{"formula": "TiV2TcO8", "sg": "C2/m", "xc": "r²SCAN+U", "magnetic moment per atom [Bohr magnetons per atom]": 0.4}
{"formula": "RbLiZnCl4", "sg": "I-4", "xc": "r²SCANh", "theoretical direct band gap [eV]": 6.38, "ρ [g/cm^3]": 2.48, "energy relative to competing phases [meV/atom]": 6}
{"formula": "Na₃BiO₃", "sg": "P-1, triclinic", "xc": "DFT (PBE)", "ρ [g/cm^3]": 4.38, "energy relative to competing phases [meV/atom]": 13, "cohesion energy [eV/atom]": 3.57}
{"formula": "Y2Pt5In4", "sg": "P-3m1", "xc": "a learned potential, which relaxed it where DFT didn't", "average atomic volume at the MLIP-relaxed geometry [Å³ per atom]": 20.31, "formation energy after relaxation with a machine-learned potential only [eV/atom]": -0.828, "distance to the convex hull for the structure optimised solely with a machine-learnt potential [meV/atom]": 53}
{"formula": "KMg₂AlSe₄", "sg": "I-42m, tetragonal", "xc": "r²SCAN+rVV10", "ρ [g/cm^3]": 3.43, "energy relative to competing phases [meV/atom]": 89, "cohesion energy [eV/atom]": 3.71}
{"formula": "FeSn₂F₇", "sg": "Cmcm, orthorhombic", "xc": "r²SCAN+U+rVV10", "formation energy per atom [eV/atom]": -2.4}
{"formula": "ScFeRh₂", "sg": "P4/mmm, tetragonal", "xc": "DFT (PBE)", "formation energy per atom [eV/atom]": -0.5}
{"formula": "Hg₃AsTe₄Cl", "sg": "P6₃mc, hexagonal", "xc": "r²SCAN+rVV10", "ρ [g/cm^3]": 7.16, "cohesion energy [eV/atom]": 2.09}
{"formula": "CsRb₂TlSe₂", "sg": "P2₁/m, monoclinic", "xc": "r²SCAN+rVV10", "formation energy per atom [eV/atom]": -1.1}
{"formula": "BeSiO₃", "sg": "R-3, rhombohedral", "xc": "HSE06 hybrid DFT", "theoretical bandgap [eV]": 8.2}
{"formula": "LiV₂O₄", "sg": "P2/m, monoclinic", "xc": "r2SCAN meta-GGA", "formation energy per atom [eV/atom]": -2.5}
{"formula": "InNbF₆", "sg": "R-3, rhombohedral", "xc": "HSE06 hybrid DFT", "theoretical bandgap [eV]": 3.9}
{"formula": "Nb₄BC₄", "sg": "P3m1, trigonal", "xc": "r2SCAN meta-GGA", "cell volume per atom [Å³ per atom]": 10}
{"formula": "Ir₃Si", "sg": "I4/mcm, tetragonal", "case": "compare: mixture", "xc": "RPBE against the same mixture", "E_RPBE(compound) − E_RPBE(competing-phase mixture) [meV/atom]": 16}
{"formula": "kawazulite (Bi₂Te₂Se)", "xc": "r²SCAN+rVV10", "ρ [g/cm^3]": 7.56, "energy relative to competing phases [meV/atom]": -12, "cohesion energy [eV/atom]": 2.91, "lab value": "density 8.08 g/cm³ (kawazulite, calculated from X-ray cell)"}
{"formula": "MoCrB4", "sg": "R-3m", "xc": "r2SCAN meta-GGA", "rigidity modulus [GPa]": 237, "modulus of elasticity in tension [GPa]": 553}